Calculated properties

Pd3Rh (Pm-3m), neutral hydrogen in an interstitial position, 32-atom cell / SCAN+rVV10 / mean density of states in a window of roughly ±0.4 eV centred on EF: 1.530 states/eV per atom
N3Nb2Ti (P-6m2), phosphorus atom occupying a nitrogen lattice site (next to 6 Nb), 1 in 12 / DFT-HSE06 / mean density of states in a window of roughly ±0.4 eV centred on EF: 0.310 states/eV per atom